When the +2 charge state of the peroxide created when holes self-trap in amorphous InGaZnO₄ with its density lowered to 4.75 g/cm³ (charge +2, as a peroxide ion, with O bonded to In at 2.15 Å, In at 2.52 Å, and O bonded to Ga at 1.96 Å, In at 2.20 Å) is calculated with r2SCAN (remark: a learned potential made the glass; the holes would rather be in the valence band), the d_O–O is 1.487 Å, the largest harmonic vibrational wavenumber with only the defect atoms free to move is 864 cm-1 and the Bader charge averaged over those O atoms is -0.71 e.

When a-In-Ga-Zn-O (In:Ga:Zn = 1:1:4) containing an O_i defect (charge 0, as a peroxide ion, with O bonded to Zn at 2.02 Å, Zn at 2.06 Å, In at 2.62 Å, and O bonded to Zn at 2.03 Å, Zn at 2.05 Å, Zn at 2.10 Å) is calculated with r2SCAN (remark: a learned potential made the glass), the d_O–O is 1.493 Å, the largest harmonic vibrational wavenumber with only the defect atoms free to move is 861 cm-1 and the Bader charge averaged over those O atoms is -0.72 e.

We ran r2SCAN on a peroxide defect formed by hole self-trapping (charge state +2) in a-Ga₂O₃ (charge +2, as a peroxide ion, with O bonded to Ga at 1.89 Å, Ga at 1.95 Å, and O bonded to Ga at 1.91 Å) (remark: a learned potential made the glass) and found that its d_O–O is 1.476 Å, its largest harmonic vibrational wavenumber with only the defect atoms free to move is 868 cm-1 and its Bader charge averaged over those O atoms is -0.69 e.

We ran r2SCAN on a-In-Ga-Zn-O (In:Ga:Zn = 3:1:2) containing an O_i defect (charge 0, as a peroxide ion, with O bonded to Ga at 1.86 Å, In at 2.27 Å, and O bonded to Zn at 2.02 Å, In at 2.32 Å) (remark: a learned potential made the glass) and found that its d_O–O is 1.487 Å, its largest harmonic vibrational wavenumber with only the defect atoms free to move is 866 cm-1 and its Bader charge averaged over those O atoms is -0.72 e.